First-principles data

crystal	space group	system	method	remark	result
TaW2S6	Cm	N substituting for S (site 1 of 6), 1 in 30	rVV10	doubtful: the average over energy may be far from the value at the Fermi level itself, and can even change the other way	DOS within ~0.4 eV of E$_{F}$ 0.334 states/eV per atom
Sn$_{2}$Ru	I4/mcm	silver on the ruthenium site, site fraction 1/8	hybrid DFT (HSE06)	-	DOS within ~0.4 eV of E$_{F}$ 0.370 states/eV per atom
ordered Ba$_{0.5}$Sr$_{0.5}$La$_{4}$Mg	I4/mmm	-	DFT (PBEsol)	-	DOS within ~0.4 eV of E$_{F}$ 1.314 states/eV per atom; maximum zone-centre phonon frequency ω$_{max}$ of the modelled cell 194.4 cm^-1; mixing enthalpy with respect to P4/mmm SrLa$_{4}$Mg and P4/mmm BaLa$_{4}$Mg 0.985 meV/atom
SnZnCu$_{2}$O$_{4}$	Pmm2	indium on the copper site (site 1 of 2), site fraction 1/8	rVV10	doubtful: the cells may differ in a second way, such as a distortion that only some of them made, so their differences needn't come from the stated change	DOS within ~0.4 eV of E$_{F}$ 0.284 states/eV per atom
Sr2Ir3AgGe4	C222	-	DFT (PBEsol)	-	DOS within ~0.4 eV of E$_{F}$ 0.581 states/eV per atom
GeSiCSn	Cm	indium on the germanium site (site 1 of 3), site fraction 1/6	DFT (PBEsol)	-	DOS within ~0.4 eV of E$_{F}$ 0.138 states/eV per atom
HfTaSSe3	P3m1	neutral Ta interstitial, 24-atom cell	HSE06+D3(BJ)	-	DOS within ~0.4 eV of E$_{F}$ 0.349 states/eV per atom
Ni3Ga2Al	P-3m1	Si substituting for Ga, 1 in 12	DFT (PBEsol)	-	DOS within ~0.4 eV of E$_{F}$ 0.421 states/eV per atom
Pt5Ag6	Cm	Pd substituting for Pt (next to 8 Ag and 4 Pt), 1 in 15	HSE12s	-	DOS within ~0.4 eV of E$_{F}$ 0.344 states/eV per atom
ordered Hf$_{0.5}$Zr$_{0.5}$Ga$_{3}$	P4/mmm	neutral vacancy on the gallium sublattice (next to 8 Ga, 2 Hf and 2 Zr), simulation box of 32 atoms	TM	-	DOS within ~0.4 eV of E$_{F}$ 0.367 states/eV per atom
ordered SrAg$_{2}$Sb$_{0.5}$As$_{1.5}$	P$\bar{4}$m2	neutral antimony self-interstitial, simulation box of 30 atoms	DFT (r2SCAN)	-	DOS within ~0.4 eV of E$_{F}$ 0.222 states/eV per atom
La3Ir7Pt2	C2/m	-	mBEEF	-	DOS within ~0.4 eV of E$_{F}$ 0.800 states/eV per atom